| Compound | Symmetry | Case | Method | Result |
|---|---|---|---|---|
| Al3Ga4As7 | R3m, rhombohedral | R3m order with 29% unlike pairs | PET-MAD-S 1.6+D3(BJ) (machine-learned potential) | relative energy taking the R3m atomic ordering with 14% unlike-species pairs as zero 0.516 meV per atom |
| Hg3Cd5S7Se | R3m, rhombohedral | - | Stillinger-Weber (force field) | single-crystal elastic constant C44 29.82 GPa; isotropic Poisson ratio (VRH) 0.273; speed of sound (longitudinal, polycrystalline) 4.196 km s⁻¹; speed of sound (shear waves, polycrystal) 2.344 km s⁻¹; θD from elastic constants 264.7 K |